First-principles data

Calculations on Ag2HgSnTeS3 (Cm, monoclinic) with r²SCAN+rVV10 yield a smallest zone-centre mode Grüneisen parameter γ_i (ω > 50 cm⁻¹) of -0.08, a mode Grüneisen parameter of the highest-frequency zone-center phonon of 1.36, a pressure-induced shift rate of the highest-frequency Raman peak of 10.13 cm⁻¹ per GPa, a pressure derivative of the highest zone-centre vibrational frequency of 10.13 cm⁻¹ per GPa, a maximum zone-center phonon frequency without the nonanalytic correction of 339 cm^-1 and a B (hydrostatic compression) of 45 GPa.